DFT results

With r²SCAN, we obtain for Ca3Pd3In (space group Cmcm) a formation energy of -0.72 eV per atom.

Calculations on IrAl2 (space group Pnma) with r²SCAN yield a volume of 14.8 Å³ per atom.

Calculations on Y5W2C7 (space group Cmmm) with r²SCAN yield a reflectance (450 nm) of 42 %, a reflectance (550 nm) of 42 %, a reflectance (633 nm) of 39 % and a reflectance (650 nm) of 39 %.

With r2SCAN+rVV10 shifted to the HSE06 gap, we obtain for Fr2HgPo2 (space group C2/m) a calculated onset above band gap of 0.47 eV, an onset of direct absorption at 10 per μm of 2.48 eV, a direct absorption at 589 nm of 2.4 per μm and an efficiency of an ideal solar cell 0.5 μm thick by direct absorption of 17.1 %.